## CH₃CH₂CH₃ adsorbate on Ru(101̄1)
rev-vdW-DF2 results
zero-point energy change on adsorption (ΔZPE): -0.03 eV
net Bader charge of the adsorbate: 0.00 e
change in work function due to adsorption of one adsorbate per 0.93 nm²: -0.62 eV
highest unscaled harmonic adsorbate frequency ω_max: 3010 cm-1